{"formula": "(CH3)2NNH2* on Cu(111)", "xc": "optB88-vdW//rev-vdW-DF2", "remark": "the same calculation in rev-vdW-DF2 missed its lab check on binding energies", "harmonic free energy of adsorption at 10 Pa (200 °C) [eV]": 0.38, "harmonic free energy of adsorption at 10 Pa (300 °C) [eV]": 0.64, "harmonic free energy of adsorption at 10 Pa (400 °C) [eV]": 0.90}